Calculated properties

formula; case; method; remark; activation barrier (from the adsorbed state) [eV]; transition-state energy (relative to the separated reactants) [eV]; reverse barrier [eV]
α-cristobalite SiO₂(101) at a single-silanol coverage of 4.9 groups/nm²; "etch step (*O)3SiF + HF(g) → (*O)2SiF2 + *OH (HF breaking the Si-O back bond; biaxially strained by -2%), cell area 1.57 nm²"; r2SCAN+rVV10; "this method missed its lab check on barriers; a lower path may exist"; 1.63; 0.94; 0.84